Calculations on Zr₄CuAl (I422) with r2SCAN (remark: −3.11 eV on another face) yield a F adsorption energy (r2SCAN) of -2.863 eV.
With r2SCAN, we obtain for rutile niobium dioxide(100) (P4₂/mnm) a F adsorption energy (r2SCAN) of -1.981 eV.
Calculations on Ta₄SiC₂(101̄0) (P6₃/mmc) with r2SCAN yield a F adsorption energy (r2SCAN) of -2.14 eV.
Calculations on MoRu₂(001) (Cmcm) (slab: large) with r2SCAN yield a F adsorption energy (r2SCAN) of -0.928 eV.